Calculated properties

DFT-PBEsol run on diffusion of the interstitial F along the Σ9 (221)[1-10] symmetric tilt grain boundary in CsCl-type RuAl (remark: not checked against measurements) finished: segregation energy from the same defect in bulk RuAl (negative if bound) = -2.61 eV
rev-vdW-DF2 run on SiH3 adsorbed on Si-terminated PtSi(011) (axes b < a < c) precovered with 3.8 CH3 per nm², supercell area of 1.58 nm² finished: net Bader charge on the adsorbate = 0.05 e, work function change on adsorption = 0.03 eV, highest harmonic wavenumber of the adsorbate = 2139 cm-1